Simulation summary

[transition-state theory on ωB97M-V//r²SCAN+rVV10] amorphous SiO2 with 4.1×10¹⁴ OH/cm², reaction O-[C3H9Si]* + Hf(MeCp)2Me2 → O-Hf(MeCp)2Me* + [C3H9Si]Me (Hf(MeCp)2Me2 = dimethylbis(methylcyclopentadienyl)hafnium) at a full inhibitor layer of (dimethylamino)trimethylsilane (bound by SiMe3(NMe2) + H* → SiC3H9* + C2H7N; 2.8 per nm²), 1.45 nm² cell, gas at 10 Pa (remark: not checked against measurements; a higher saddle may lie on the way; one patch of a glass that a learned potential made; the slab has a lower form; with estimated vibrations): log10 of the site-normalised net rate (s⁻¹) at 150 °C, parallel reactions not considered = -31.0, log10 of the site-normalised net rate (s⁻¹) at 250 °C, parallel reactions not considered = -25.5, log10 of the site-normalised net rate (s⁻¹) at 350 °C, parallel reactions not considered = -21.8
[transition-state theory on rev-vdW-DF2//r²SCAN+rVV10] W (110), bare, reaction Ru(PhEt)(Et-chd) → Ru(PhEt)* + Et-chd* (Ru(PhEt)(Et-chd) = (1-ethyl-1,4-cyclohexadiene)(ethylbenzene)ruthenium), 1.13 nm² cell, gas at 10 Pa (remark: this method missed its lab check on sticking probabilities; crowded by its periodic images; from a constrained structure, not a true saddle; the adsorbed molecule has a nearly broken bond; with estimated vibrations): log10 of the site-normalised net rate (s⁻¹) at 150 °C, parallel reactions not considered = 4.1, log10 of the site-normalised net rate (s⁻¹) at 250 °C, parallel reactions not considered = 4.1, log10 of the site-normalised net rate (s⁻¹) at 350 °C, parallel reactions not considered = 4.1, log10 of the site-normalised net rate (s⁻¹) at 450 °C, parallel reactions not considered = 4.0
[transition-state theory on HSE06-D3(BJ)//r²SCAN+rVV10] amorphous Si3N4 film surface with NH2 and NH site densities of 4.3 and 4.3 nm⁻², respectively, reaction N-H* + Hf(NMe2)4 → N-Hf(NMe2)3* + HNMe2 (Hf(NMe2)4 = tetrakis(dimethylamido)hafnium) at a full inhibitor layer of acetic acid (bound by AcOH + NH2* → C2H3O2* + NH3; 4.3 per nm²), less one molecule per cell,, 1.16 nm² cell, gas at 10 Pa (remark: not checked against measurements; its edge-sharing tetrahedra may be unusually reactive; one patch of a glass that a learned potential made; the slab has a lower form; with estimated vibrations): log10 of the site-normalised net rate (s⁻¹) at 150 °C, parallel reactions not considered = -7.7, log10 of the site-normalised net rate (s⁻¹) at 250 °C, parallel reactions not considered = -7.2, log10 of the site-normalised net rate (s⁻¹) at 350 °C, parallel reactions not considered = -6.8
[transition-state theory on HSE06-D3(BJ)//r²SCAN+rVV10] amorphous Al2O3 with 7.2×10¹⁴ OH/cm², reaction C5HF6O2* + H2 → Hhfac + H* at a full inhibitor layer of hexafluoroacetylacetone (enol) (bound by Hhfac + OH* → C5HO2F6* + H2O; 2.7 per nm²), 1.11 nm² cell, gas at 10 Pa (remark: r2SCAN+rVV10 missed its lab check on layers' densities and losses; one patch of a glass that a learned potential made; the loss may only thin the layer; the slab has a lower form): log10 of the site-normalised net rate (s⁻¹) at 150 °C, parallel reactions not considered = -17.4, log10 of the site-normalised net rate (s⁻¹) at 250 °C, parallel reactions not considered = -13.6, log10 of the site-normalised net rate (s⁻¹) at 350 °C, parallel reactions not considered = -11.0, log10 of the site-normalised net rate (s⁻¹) at 450 °C, parallel reactions not considered = -9.1
[transition-state theory on optB88-vdW//r²SCAN+rVV10] Ru (0001), bare, reaction Ru(dmbd)(CO)3 → Ru(dmbd)(CO)2* + CO* (Ru(dmbd)(CO)3 = tricarbonyl(2,3-dimethylbutadiene)ruthenium) at a full inhibitor layer of bis(dimethylamino)dimethylsilane (bound by SiMe2(NMe2)2 → SiC6H17N2* + ½ H2; 1.9 per nm²), less one molecule per cell,, 1.57 nm² cell, gas at 10 Pa (remark: not checked against measurements; the product can fall back, so it assumes a further step that takes 1 s; with estimated vibrations): log10 of the site-normalised net rate (s⁻¹) at 150 °C, parallel reactions not considered = 1.3, log10 of the site-normalised net rate (s⁻¹) at 250 °C, parallel reactions not considered = 1.0, log10 of the site-normalised net rate (s⁻¹) at 350 °C, parallel reactions not considered = 0.9